Simulation summary

formula, space group, functional, directionally averaged hole effective mass (harmonic mean) [m0]
ScTlFr₂Cl₆, Fm3̄m, LDA (VWN), 0.703